First-principles data

Crystal, Case, Theory, Remark, Binding energy (positive if bound) relative to interstitial H 5.3 Å into the amorphous Al2O3 (Fermi level at the VBM of β-Ga2O3) [eV], Binding energy (positive if bound) relative to interstitial H 5.3 Å into the amorphous Al2O3 (Fermi level at mid-gap of β-Ga2O3) [eV]
oxygen vacancy with an added hydrogen atom near the interface of amorphous Al₂O₃ deposited on β-Ga₂O₃(2̄01), "d_int = 1.4 Å (in a-Al₂O₃, from interface #1)", DFT-HSE06, one site in one model; a lower structure may be missing; the passivant doesn't stay bonded at the defect; its depth differs with its charge; not checked against measurements, -0.17, -0.17